First-principles data

crystal  space group  system  theory  remark  result
VW2Nb2Ta  Cmmm  -  PBEsol  without LO-TO splitting  highest zone-center phonon frequency 229 cm-1
GaLuRb2Br6  R-3  -  PBEsol  -  volume 34.9 Å³/atom
Al3PtRhRu  Amm2  (001) plane strained biaxially by +3%  HSE12  -  calculated band gap 0.00 eV
KCsH2I4  I422  at 1.5 GPa  HSE06  -  change in volume -12.78 %
AgAuZrHf  P4mm  -  PBEsol  without LO-TO splitting  highest zone-center phonon frequency 196 cm-1
ZnTa2C  R3m  -  HSE06  -  lowest optical phonon at the zone centre (negative if imaginary) 106.0 cm⁻¹
MgCd4Se4Te  Imm2  -  HISS  doubtful  hole mass (harmonic mean over directions) 0.386 m_e
Ti2CO  R3m  -  PBEsol  -  resistivity times mean free path, ρλ (mean over directions) 30.96 10⁻¹⁶ Ω m²; resistivity times mean free path, ρλ (in the basal plane) 25.87 10⁻¹⁶ Ω m²; resistivity times mean free path, ρλ (along c) 51.04 10⁻¹⁶ Ω m²; Poisson's ratio (Hill average) 0.240; longitudinal speed of sound in a polycrystal 9.210 km/s; transverse speed of sound in a polycrystal 5.388 km/s
ThLaN2I  P2_1/m  at 2 GPa  HSE06  -  lattice constant a 7.376 Å; lattice constant b 4.254 Å; lattice constant c 8.273 Å; density 6.999 g/cm³; mean distance to the nearest neighbour 2.528 Å
In2AlAsSb2  P3m1  -  PET-OMat-S (machine-learned potential)  -  lowest optical phonon at the zone centre (negative if imaginary) 23.06 cm⁻¹
YTiN2  R-3m  -  r²SCAN-L  -  volume 11.7 Å³/atom
Zn3MgSe3Te  R3m  -  r2SCAN  -  hole mass (harmonic mean over directions) 0.313 m_e
AuScLa2  P4mm  -  PET-OMat-S (machine-learned potential)  -  volume 28.3 Å³/atom
VMnGa2  F-43m  -  SG4  doubtful: the cell is unstable against strain in DFT  elastic constant C11 140.7 GPa; elastic constant C12 202.5 GPa; elastic constant C44 1.04 GPa
CsMg4PAs2  P4/mmm  +1% biaxial strain in the (100) plane  LDA  -  volume 25.1 Å³/atom
VMoN  P4/nmm  on the lattice of NbMoN  HSE06  -  lowest optical phonon at the zone centre (negative if imaginary) -64.06 cm⁻¹
Mo2TiSi2C5  R3m  (0001) plane strained biaxially by +2%  r2SCAN  -  lowest optical phonon at the zone centre (negative if imaginary) 69.83 cm⁻¹
MoNb4Hf  Amm2  -  r²SCAN+D3(BJ)-ATM  -  calculated band gap 0.00 eV
CuCN  P6mm  -  HSE06+D3(BJ)  -  calculated smallest direct gap 2.676 eV
AlScSi  P-62m  -  r²SCAN+SOC  doubtful: it includes the strain energy of another functional's geometry  formation energy -0.57 eV/atom
SnMgTe2  P3m1  -  revM06  -  calculated smallest direct gap 3.165 eV
KRhTe2  P-3m1  -  PBEsol  -  elastic Debye temperature 226.0 K
YAgS2  P-421m  -  PET-MAD-S 1.6 (machine-learned potential)  -  elastic constant C44 30.98 GPa; Poisson's ratio (Hill average) 0.297; longitudinal speed of sound in a polycrystal 4.816 km/s; transverse speed of sound in a polycrystal 2.589 km/s; elastic Debye temperature 307.4 K
PtSnS2Se2  P-3m1  (0001) plane strained biaxially by +2%  HSE06+D3(BJ)  -  calculated band gap 0.29 eV
LuAsO4  I4_1/a  -  r²SCAN+D3(BJ)  -  mean electronic relative permittivity 3.786; long-wavelength refractive index (mean over directions) 1.946; birefringence (extraordinary less ordinary index) -0.046
Al4V3MnY2C2  Fmmm  -  PBEsol+DMFT  not the ground state  largest lasting moment of a d shell in the paramagnet 1.844 μB; largest instantaneous moment of a d shell 2.520 μB
Al2Cd3La  P6/mmm  -  HSE06  -  lowest optical phonon at the zone centre (negative if imaginary) 31.13 cm⁻¹
AuMn  P4/mmm  -  r2SCAN  -  volume 16.5 Å³/atom
SnInSb2  R-3m  -  r2SCAN  -  lowest optical phonon at the zone centre (negative if imaginary) 84.34 cm⁻¹
GaW4C2As  P-6m2  -  PBEsol  -  lowest optical phonon at the zone centre (negative if imaginary) 35.99 cm⁻¹
Zr2Sc8CdMg  I4/mmm  (110) plane strained biaxially by +0.8%  HISS  -  density of states within about 0.4 eV of the Fermi level 0.970 states/eV per atom; energy relative to the unstrained cell 1.403 meV/atom; mean in-plane stress, positive in tension 1.160 GPa
Zn3MgF8  Immm  -  PBEsol  doubtful  hole mass (harmonic mean over directions) 1.937 m_e